First-principles data

According to hybrid DFT (HSE06), V_{La}⁰ in La₂ScPt₃Si₄ (space group P4̄m2) (30-atom simulation cell, with respect to the elemental phases) (remark: doubtful: it includes the strain energy of another functional's geometry) has a defect formation enthalpy ΔH_f of 5.40 eV.

According to DFT (r2SCAN), V_{Hf}⁰ in Hf₂TiNi₄Ge₄ (space group Immm) (33-atom simulation cell, with respect to the elemental phases) has a defect formation enthalpy ΔH_f of 3.68 eV.

According to OFR2, V_{La}⁰ in LaScGa₂ (space group P4/mmm) (32-atom simulation cell, with respect to the elemental phases) (remark: doubtful: it includes the strain energy of another functional's geometry) has a defect formation enthalpy ΔH_f of 1.74 eV.

According to DFT (r2SCAN), a neutral Au vacancy (next to 4 Ag and 8 Au) in Au2Ag (space group I41/amd) (24-atom cell, Ag-rich) has a defect formation enthalpy ΔH_f of 0.50 eV.

At the DFT-LDA level, Kᵢ⁰ in KCaAs (space group P4/nmm) (24-atom simulation cell, with respect to the elemental phases) (remark: doubtful: it includes the strain energy of another functional's geometry) shows a defect formation enthalpy ΔH_f of 0.69 eV.

At the hybrid DFT (HSE06) level, V_{C}⁰ (next to 3 Hf and 3 Sc) in Sc₃HfSn₂C₂ (space group P3m1) (32-atom simulation cell, with respect to the elemental phases) (remark: doubtful: it includes the strain energy of another functional's geometry) shows a defect formation enthalpy ΔH_f of 3.01 eV.

At the DFT-LDA level, Oᵢ⁰ in ordered PtSSe₀.₈Te₀.₂ (space group P3m1) (45-atom simulation cell, with respect to the elemental phases) (remark: doubtful: it includes the strain energy of another functional's geometry) shows a defect formation enthalpy ΔH_f of -1.75 eV.

At the PET-OMat-S (machine-learned potential) level, a neutral Zn vacancy in a sheet of CdZn2Se3 (36-atom cell, from the pure elements) shows a defect formation enthalpy ΔH_f of 2.05 eV.

At the DFT (r2SCAN) level, Fᵢ⁰ in Mg₅MnS₆ (space group C2/m) (36-atom simulation cell, with respect to the elemental phases) shows a defect formation enthalpy ΔH_f of -1.20 eV.

According to SCAN, a neutral Ge vacancy (next to 1 Ge and 3 Si) in Sn3Ge3Si4 (space group Cm) (30-atom cell, from the pure elements) (remark: doubtful: it includes the strain energy of another functional's geometry) has a defect formation enthalpy ΔH_f of 2.07 eV.

According to TM, Cᵢ⁰ in trigonal BaSi₂ (Si-rich environment, 27 atoms per supercell) (remark: doubtful: it includes the strain energy of another functional's geometry) has a defect formation enthalpy ΔH_f of 2.00 eV.

At the r2SCAN+rVV10 level, V_{Se}⁰ (next to 2 Mo and 1 Re) in TaMo₂ReSe₈ (space group Pmm2) (24-atom simulation cell, with respect to the elemental phases) shows a defect formation enthalpy ΔH_f of 2.67 eV.

At the hybrid DFT (HSE06) level, Ge_{Zr}⁰ in Zr₂TaGe₂ (space group P4/mbm) (40-atom simulation cell, with respect to the elemental phases) (remark: doubtful: it includes the strain energy of another functional's geometry) shows a defect formation enthalpy ΔH_f of 4.20 eV.

According to r2SCAN+SOC, V_{S}⁰ (site 3 of 4) in TaNb₂WS₈ (space group P6̄m2) (48-atom simulation cell, with respect to the elemental phases) (remark: doubtful: it includes the strain energy of another functional's geometry) has a defect formation enthalpy ΔH_f of 2.31 eV.

At the TPSS level, Hf_{Si}⁰ in HfSnSi₂O₈ (space group Cmmm) (24-atom simulation cell, with respect to the elemental phases) (remark: doubtful: it includes the strain energy of another functional's geometry) shows a defect formation enthalpy ΔH_f of -1.78 eV.

At the r2SCAN-L level, V_{Pd}⁰ (site 5 of 5) in PtPd₁₂In₃ (space group P4/mmm) (32-atom simulation cell, with respect to the elemental phases) (remark: doubtful: it includes the strain energy of another functional's geometry) shows a defect formation enthalpy ΔH_f of 0.90 eV.